* alpha-quartz GeO2, Be_i diffusion, path: the lowest for long-range travel along one line, charge +2: r²SCAN (remark: not checked against measurements) lowest principal value of the elastic dipole difference, saddle point minus orientation-averaged ground state (positive = expansive) -0.7 eV, ΔP_2 (ΔP_1 ≤ ΔP_2 ≤ ΔP_3), principal values of the saddle-point elastic dipole minus the orientation-averaged ground-state dipole, positive = expansive 0.0 eV, largest eigenvalue of ΔP_ij = P_ij(saddle) − ⟨P_ij(ground state)⟩ averaged over orientations (positive for lattice expansion) 1.6 eV
* zircon-type ZrSiO4, Ge_i diffusion, path: the lowest for long-range travel along one line, charge +4: r²SCAN (remark: depends on the cell's size; a rival form or path lies close; not checked against measurements) lowest principal value of the elastic dipole difference, saddle point minus orientation-averaged ground state (positive = expansive) -10.7 eV, ΔP_2 (ΔP_1 ≤ ΔP_2 ≤ ΔP_3), principal values of the saddle-point elastic dipole minus the orientation-averaged ground-state dipole, positive = expansive -8.3 eV, largest eigenvalue of ΔP_ij = P_ij(saddle) − ⟨P_ij(ground state)⟩ averaged over orientations (positive for lattice expansion) 4.6 eV
* tetragonal HfSiO4 [I4_1/amd, tetragonal], Be_i diffusion, path: the lowest for long-range travel along one line, charge +2: r²SCAN (remark: not checked against measurements) lowest principal value of the elastic dipole difference, saddle point minus orientation-averaged ground state (positive = expansive) -3.0 eV, ΔP_2 (ΔP_1 ≤ ΔP_2 ≤ ΔP_3), principal values of the saddle-point elastic dipole minus the orientation-averaged ground-state dipole, positive = expansive 0.8 eV, largest eigenvalue of ΔP_ij = P_ij(saddle) − ⟨P_ij(ground state)⟩ averaged over orientations (positive for lattice expansion) 4.2 eV
* wurtzite BeO, Pd_i diffusion, path: the lowest for long-range travel within one plane, charge 0: HSE (remark: not checked against measurements) lowest principal value of the elastic dipole difference, saddle point minus orientation-averaged ground state (positive = expansive) -3.2 eV, ΔP_2 (ΔP_1 ≤ ΔP_2 ≤ ΔP_3), principal values of the saddle-point elastic dipole minus the orientation-averaged ground-state dipole, positive = expansive 3.2 eV, largest eigenvalue of ΔP_ij = P_ij(saddle) − ⟨P_ij(ground state)⟩ averaged over orientations (positive for lattice expansion) 6.5 eV
* rhombohedral perovskite LaAlO3, Mn_i diffusion, path: the lowest for long-range travel along one line, charge 0: GGA-PBEsol (remark: rough, as the host's stress is far from linear; a rival form or path lies close; the supercell may bias an open shell's anisotropy; not checked against measurements) lowest principal value of the elastic dipole difference, saddle point minus orientation-averaged ground state (positive = expansive) -7.5 eV, ΔP_2 (ΔP_1 ≤ ΔP_2 ≤ ΔP_3), principal values of the saddle-point elastic dipole minus the orientation-averaged ground-state dipole, positive = expansive -4.5 eV, largest eigenvalue of ΔP_ij = P_ij(saddle) − ⟨P_ij(ground state)⟩ averaged over orientations (positive for lattice expansion) 25.4 eV
* cubic BAs [F-43m], Pd migration by the interstitial mechanism, path: the lowest for long-range travel, charge 0: HSE (remark: not checked against measurements) lowest principal value of the elastic dipole difference, saddle point minus orientation-averaged ground state (positive = expansive) -2.6 eV, ΔP_2 (ΔP_1 ≤ ΔP_2 ≤ ΔP_3), principal values of the saddle-point elastic dipole minus the orientation-averaged ground-state dipole, positive = expansive -0.6 eV, largest eigenvalue of ΔP_ij = P_ij(saddle) − ⟨P_ij(ground state)⟩ averaged over orientations (positive for lattice expansion) 1.4 eV
* bixbyite Sc2O3, Ar_i diffusion, path: the lowest for long-range travel, charge 0: r²SCAN (remark: not checked against measurements) lowest principal value of the elastic dipole difference, saddle point minus orientation-averaged ground state (positive = expansive) -9.4 eV, ΔP_2 (ΔP_1 ≤ ΔP_2 ≤ ΔP_3), principal values of the saddle-point elastic dipole minus the orientation-averaged ground-state dipole, positive = expansive 4.4 eV, largest eigenvalue of ΔP_ij = P_ij(saddle) − ⟨P_ij(ground state)⟩ averaged over orientations (positive for lattice expansion) 9.5 eV
* cubic MgO [Fm-3m, cubic], Sb_i diffusion, path: the lowest for long-range travel, charge -1: r²SCAN (remark: not checked against measurements) lowest principal value of the elastic dipole difference, saddle point minus orientation-averaged ground state (positive = expansive) -1.8 eV, ΔP_2 (ΔP_1 ≤ ΔP_2 ≤ ΔP_3), principal values of the saddle-point elastic dipole minus the orientation-averaged ground-state dipole, positive = expansive 2.6 eV, largest eigenvalue of ΔP_ij = P_ij(saddle) − ⟨P_ij(ground state)⟩ averaged over orientations (positive for lattice expansion) 13.0 eV
* cubic GaP, Mo_i diffusion, path: the lowest for long-range travel, charge 0: r²SCAN (remark: a change of spin could lower the barrier; not checked against measurements) lowest principal value of the elastic dipole difference, saddle point minus orientation-averaged ground state (positive = expansive) 3.6 eV, ΔP_2 (ΔP_1 ≤ ΔP_2 ≤ ΔP_3), principal values of the saddle-point elastic dipole minus the orientation-averaged ground-state dipole, positive = expansive 11.7 eV, largest eigenvalue of ΔP_ij = P_ij(saddle) − ⟨P_ij(ground state)⟩ averaged over orientations (positive for lattice expansion) 12.8 eV
* bixbyite Y2O3, yttrium-vacancy-assisted migration of yttrium-site zirconium, path: the lowest for long-range travel, charge -2: HSE (remark: a rival form or path lies close; not checked against measurements) lowest principal value of the elastic dipole difference, saddle point minus orientation-averaged ground state (positive = expansive) -4.8 eV, ΔP_2 (ΔP_1 ≤ ΔP_2 ≤ ΔP_3), principal values of the saddle-point elastic dipole minus the orientation-averaged ground-state dipole, positive = expansive 7.0 eV, largest eigenvalue of ΔP_ij = P_ij(saddle) − ⟨P_ij(ground state)⟩ averaged over orientations (positive for lattice expansion) 16.2 eV
* α-Ti [P6_3/mmc, hexagonal], titanium-vacancy-assisted migration of titanium-site platinum, path: the lowest for long-range travel within one plane: GGA-PBEsol (remark: a rival form or path lies close; this method missed its lab check) lowest principal value of the elastic dipole difference, saddle point minus orientation-averaged ground state (positive = expansive) -3.4 eV, ΔP_2 (ΔP_1 ≤ ΔP_2 ≤ ΔP_3), principal values of the saddle-point elastic dipole minus the orientation-averaged ground-state dipole, positive = expansive -0.4 eV, largest eigenvalue of ΔP_ij = P_ij(saddle) − ⟨P_ij(ground state)⟩ averaged over orientations (positive for lattice expansion) 5.4 eV
* α-CaF2, O_i diffusion, path: the lowest for long-range travel, charge 0: r²SCAN (remark: a rival form or path lies close; not checked against measurements) lowest principal value of the elastic dipole difference, saddle point minus orientation-averaged ground state (positive = expansive) 0.8 eV, ΔP_2 (ΔP_1 ≤ ΔP_2 ≤ ΔP_3), principal values of the saddle-point elastic dipole minus the orientation-averaged ground-state dipole, positive = expansive 4.3 eV, largest eigenvalue of ΔP_ij = P_ij(saddle) − ⟨P_ij(ground state)⟩ averaged over orientations (positive for lattice expansion) 5.3 eV
* zincblende InP [F-43m, cubic], Ca_i diffusion, path: the lowest for long-range travel, charge +2: GGA-PBEsol (remark: a rival form or path lies close; the same calculation in r2SCAN missed its lab check) lowest principal value of the elastic dipole difference, saddle point minus orientation-averaged ground state (positive = expansive) -5.6 eV, ΔP_2 (ΔP_1 ≤ ΔP_2 ≤ ΔP_3), principal values of the saddle-point elastic dipole minus the orientation-averaged ground-state dipole, positive = expansive 4.6 eV, largest eigenvalue of ΔP_ij = P_ij(saddle) − ⟨P_ij(ground state)⟩ averaged over orientations (positive for lattice expansion) 4.6 eV
* Si2N2O [Cmc21], Cl migration by the interstitial mechanism, path: the lowest for long-range travel along one line, charge +1: HSE (remark: not checked against measurements) lowest principal value of the elastic dipole difference, saddle point minus orientation-averaged ground state (positive = expansive) -5.8 eV, ΔP_2 (ΔP_1 ≤ ΔP_2 ≤ ΔP_3), principal values of the saddle-point elastic dipole minus the orientation-averaged ground-state dipole, positive = expansive 0.3 eV, largest eigenvalue of ΔP_ij = P_ij(saddle) − ⟨P_ij(ground state)⟩ averaged over orientations (positive for lattice expansion) 3.6 eV
* zincblende ZnS [F-43m, cubic], zinc-vacancy-assisted migration of zinc-site titanium, path: the lowest for long-range travel, charge 0: HSE (remark: a rival form or path lies close; not checked against measurements) lowest principal value of the elastic dipole difference, saddle point minus orientation-averaged ground state (positive = expansive) -1.5 eV, ΔP_2 (ΔP_1 ≤ ΔP_2 ≤ ΔP_3), principal values of the saddle-point elastic dipole minus the orientation-averaged ground-state dipole, positive = expansive 3.5 eV, largest eigenvalue of ΔP_ij = P_ij(saddle) − ⟨P_ij(ground state)⟩ averaged over orientations (positive for lattice expansion) 4.7 eV
* α-Al2O3 [R-3c], Pt migration by the interstitial mechanism, path: the lowest for long-range travel, charge 0: GGA-PBEsol (remark: depends on the cell's size; a rival form or path lies close; not checked against measurements) lowest principal value of the elastic dipole difference, saddle point minus orientation-averaged ground state (positive = expansive) -2.6 eV, ΔP_2 (ΔP_1 ≤ ΔP_2 ≤ ΔP_3), principal values of the saddle-point elastic dipole minus the orientation-averaged ground-state dipole, positive = expansive -0.9 eV, largest eigenvalue of ΔP_ij = P_ij(saddle) − ⟨P_ij(ground state)⟩ averaged over orientations (positive for lattice expansion) 6.2 eV